Simulation summary

Q: What does MS-B86bl give for the (001) facet of InY5Se4 [I4/m] (8.7 Å thin film) (remark: doubtful: it includes the strain energy of another functional's geometry)?
A: The surface energy is 0.51 J/m².

Task: estimate the r2SCAN meta-GGA result for the (110) facet of Ga4CoRh3 [P4/mmm] (6.3 Å thin film).
Answer: surface energy 1.49 J/m²

Q: What does SevenNet-0+D3(BJ) (machine-learned potential) give for the (110) facet of Sr2P2O7 [C2/m] (11.4 Å thin film)?
A: The surface energy is 0.65 J/m².

Task: estimate the HSE06 hybrid DFT result for the (001) facet of Ra2GeO4 [I4/mmm] (6.7 Å thin film).
Answer: surface energy 0.19 J/m²